DFT results

the reaction Al(CH3)3* → Al(CH3)2* + CH3* on Al/Ir-terminated IrAl(110) precovered with 2.9 PF3 per nm², 1.02 nm² cell; harmonic transition-state theory on r²SCAN+rVV10//rev-vdW-DF2 (remark: the same calculation in rev-vdW-DF2 missed its lab check on clean surfaces' barriers; no saddle, as the path falls straight to the products); log₁₀ of the reaction probability per gas-surface collision at 300 °C, without blocking by the layer: 0.0
the reaction Rh(EtCp)(cod)* → Rh(cyclo[CCH2CH2CHCHCH2CH2CH])(EtCp)* + H* on Rh(211) precovered with 1.1 (EtCp) per nm², 1.78 nm² cell, cod: 1,5-cyclooctadiene; harmonic transition-state theory on RPBE//rev-vdW-DF2 (remark: DFT didn't follow the whole path; may be too fast, as any rise to the separated fragments isn't counted); log₁₀ of the reaction probability per gas-surface collision at 300 °C, without blocking by the layer: -22.9
the reaction N2H4* → NH2NH* + H* on Ir(211) precovered with 1.6 (EtCp) per nm², 1.82 nm² cell; harmonic transition-state theory on r²SCAN+rVV10//rev-vdW-DF2 (remark: the same calculation in rev-vdW-DF2 missed its lab check on clean surfaces' barriers; any barrier to entering the layer is left out); log₁₀ of the reaction probability per gas-surface collision at 300 °C, without blocking by the layer: 0.0
reaction AlH3(N(CH3)3)* → AlH3* + N(CH3)3* on Ru(0001) precovered with 1.3 hfac per nm², 1.59 nm² cell, hfac: hexafluoroacetylacetonate; harmonic transition-state theory on optB88-vdW//rev-vdW-DF2 (remark: the same calculation in rev-vdW-DF2 missed its lab check on clean surfaces' barriers; may be too fast, as any rise to the separated fragments isn't counted); log₁₀ of the reaction probability per gas-surface collision at 300 °C, without blocking by the layer: 0.0
HCHO(ads) → CH2(ads) + O(ads) on Mo(110) at a N(CH3)2 precoverage of 4.5 nm⁻², 1.12 nm² cell; harmonic transition-state theory on rev-vdW-DF2 (remark: this method missed its lab check on clean surfaces' barriers; the layer rearranges into a higher form than its reference, and a lower one may exist; any barrier to entering the layer is left out); log₁₀ of the reaction probability per gas-surface collision at 300 °C, without blocking by the layer: 0.0
the reaction AlI3* → AlI2* + I* on Al-terminated Al3Ti(110) precovered with 17.9 Ti per nm², 1.4 nm² cell; harmonic transition-state theory on RPBE//rev-vdW-DF2 (remark: the surface itself rearranges; the program warned about an electronic state; the saddle is mainly another motion than the bond's breaking; may be too fast, as any rise to the separated fragments isn't counted; further bonds break past the saddle); log10 of the reactive sticking coefficient at 300 °C: 0.0
reaction MoO2Cl2* → MoOCl2* + O* on Si-terminated Mo3Si(110) precovered with 7.4 CH3 per nm², 1.35 nm² cell; harmonic transition-state theory on optB88-vdW//rev-vdW-DF2 (remark: the same calculation in rev-vdW-DF2 missed its lab check on clean surfaces' barriers; the layer has a lower arrangement that the search missed; the barrier may be far too high, as the path may not begin at the reactant's lowest pose; the layer rearranges into a higher form than its reference, and a lower one may exist; the barrier may be far too high, as the top wasn't joined to the reactant; no saddle, as the path falls straight to the products; may be too fast, as any rise to the separated fragments isn't counted); log₁₀ of the reaction probability per gas-surface collision at 300 °C, without blocking by the layer: -2.5
SiH2I2(ads) → SiH2I(ads) + I(ads) on Si-terminated tetragonal MoSi2(112), CO-precovered at 9.7 nm⁻², 1.24 nm² cell; harmonic transition-state theory on RPBE//rev-vdW-DF2 (remark: the layer has a lower arrangement that the search missed; the barrier may be too high, as the path starts above the reactants' lowest state; the surface itself rearranges; counts from the reactant's rearranged layer; the top may be too high, as its layer is in a higher form than the reactant's; may include a further rebuilding of the surface); log₁₀ of the reaction probability per gas-surface collision at 300 °C, without blocking by the layer: -30.6
the reaction Ru(acac)3* → Ru(acac)2* + acac* on Al-terminated RuAl(100) precovered with 1.9 CH3CH(CH2)CH3 per nm², 1.61 nm² cell, acac: acetylacetonate; harmonic transition-state theory on RPBE//rev-vdW-DF2 (remark: a lower path may have been missed; any barrier to entering the layer is left out; no saddle, and the path may rise further; may be too fast, as any rise to the separated fragments isn't counted); log₁₀ of the reaction probability per gas-surface collision at 300 °C, without blocking by the layer: -14.0
reaction RhCl(CO)2* → RhCl(CO)* + CO* on Si-terminated MnP-type RhSi(011) (axes b < a < c) precovered with 7.6 CH3 per nm², 1.58 nm² cell; harmonic transition-state theory on r²SCAN+rVV10//rev-vdW-DF2 (remark: the same calculation in rev-vdW-DF2 missed its lab check on clean surfaces' barriers; the layer rearranges into a higher form than its reference, and a lower one may exist; the search may have missed a lower arrangement of the layer; the barrier may be far too high, as the top wasn't joined to the reactant; no saddle, as the path falls straight to the products; may be too fast, as any rise to the separated fragments isn't counted); log₁₀ of the reaction probability per gas-surface collision at 300 °C, without blocking by the layer: 0.0
reaction Cu(P(CH3)3)(acac)* → Cu(P(CH3)3)* + acac* on Al-terminated θ-CuAl2(001) precovered with 15.9 Al per nm², 1.83 nm² cell, acac: acetylacetonate; harmonic transition-state theory on rev-vdW-DF2 (remark: this method missed its lab check on clean surfaces' barriers; the saddle has no imaginary mode on a rigid slab; may be too fast, as any rise to the separated fragments isn't counted); log10 of the reactive sticking coefficient at 300 °C: 0.0
the reaction Si3H8* → SiH3SiH2* + SiH3* on Si-terminated C54-TiSi2(111) precovered with 3.9 (Cp) per nm², 1.82 nm² cell; harmonic transition-state theory on optB88-vdW//rev-vdW-DF2 (remark: the same calculation in rev-vdW-DF2 missed its lab check on clean surfaces' barriers; the layer has a lower arrangement that the search missed; the saddle has no imaginary mode on a rigid slab; the layer rearranges into a higher form than its reference, and a lower one may exist; DFT didn't follow the whole path); log₁₀ of the reaction probability per gas-surface collision at 300 °C, without blocking by the layer: -22.9